Calculated properties

cubic Fe₃O₄, +3% [110]/[001] shear strain by r²SCAN → magnetic moment per atom 0.6 μB per atom [measured: unstrained Fe3O4 (magnetite, Fd-3m): saturation moment per atom 0.586 μB (0 K)]
Rb₂InGaAs₂O in Cm, at 2 gigapascals by PET-OMAD-S+D3(BJ) (machine-learned potential) → mean atomic volume 23 Å3/atom
NiAuSn in F-43m by r²SCAN → power reflection coefficient at 589 nm 46.24 %, index of refraction at 589 nm 3.029, extinction coefficient at 589 nm 2.511, index of refraction at 193 nm 1.192, extinction coefficient at 193 nm 1.718
Ca₂TeSe₂ in I4/mmm by HSE06 → mass density 4.366 g/cm3, mean NN distance 2.877 Å, cell length a 4.118 Å, c-axis length 16.41 Å, average Ca-site bond length (5 nearest neighbors) 3.001 Å
Zr₃TiTe₈ in R3̄m, at 1 gigapascals by rev-vdW-DF2 (remark: doubtful) → mean density of states in a window of roughly ±0.4 eV centred on EF 0.414 states/eV per atom
GdTiO₃ in P6₃/mmc by PBEsol → mass density 6.542 g/cm3, mean NN distance 2.030 Å, cell length a 3.536 Å, c-axis length 11.87 Å, average Ti-site bond length (5 nearest neighbors) 2.002 Å
NbWCo₁₀ in P312, at 4.5 gigapascals by optPBE-vdW → mean density of states in a window of roughly ±0.4 eV centred on EF 1.364 states/eV per atom, DOS spin polarization near EF -30.23 %, largest local magnetic moment (spin contribution) 1.072 μ_B
Ba₂Y₂O₅ in P2₁/c, at the lattice parameters of Ba₂Bi₂O₅ by HSE06 (remark: doubtful: a control may not isolate what it is meant to, or may not be quite as described) → computed energy band gap 4.5 eV
ThBi in P63/mmc by r2SCAN+SOC → mean atomic volume 35 Å3/atom
Sb₂Te₃ in R3̄c, under uniaxial strain of +2% in the [11̄00] direction, other dimensions fixed by SevenNet-l3i5 (machine-learned potential) → E_strained − E_unstrained 0.861 meV/atom, uniaxial stress (tension positive) 0.335 GPa
Na2CdSiSe4 in I-42m by MS0 → computed energy band gap 1.8 eV
C₆H₁₂N₂O₈ in P1̄ by HSE06+D3 → computed energy band gap 5.4 eV